DFT results

## MgV₂O₄ in Pbcm
r2SCAN+U results
mean Bader charge (Mg): 1.77 e
mean Bader charge (V): 1.91 e
mean Bader charge (O): -1.40 e

## CsTe₂Se in P1̄
r2SCAN+rVV10 results
formation energy: -0.57 eV/atom

## Rb₂Zr₆O₁₃ in C2/m
DFT (r2SCAN) results
energy above hull: 15 meV/atom
cohesive energy: 6.89 eV/atom
density: 4.61 g/cm³

## Au5GeBi in P4/mmm
DFT (r2SCAN) results
states at the Fermi level: 0.43 per eV per atom

## YCu₃Zn in I4mm
DFT (r2SCAN) results
formation energy: -0.17 eV/atom

## W3NiRh4 in I4/mmm
DFT (r2SCAN) results
resistivity times mean free path along worst axis: 23.4 ×10⁻¹⁶ Ω m²

## Pr₆N₃S₄Br in Pnma
r2SCAN shifted to the HSE06 gap results
remark: 4f levels left out
computed onset above band gap: 0.41 eV
onset of direct absorption at 10 per μm: 3.46 eV
direct absorption at 589 nm: 0.00 per μm
efficiency of an ideal solar cell 0.5 μm thick by direct absorption: 10.1 %

## Sr2MgAg4Sn3 in P-4m2
DFT (r2SCAN) results
interband ε2 (0.5 eV): 73
interband ε2 (0.75 eV): 32
interband ε2 (1 eV): 22
interband ε2 (1.25 eV): 19
interband ε2 (1.5 eV): 16
interband ε2 (2 eV): 10